orthorhombic CoPd3Ni3 (Imm2); DFT (r2SCAN); computed band-gap energy 0.00 eV
Sn2Se3 (Pnma), (001) surface, 21.4 Å film; DFT (r2SCAN); computed band-gap energy 0.61 eV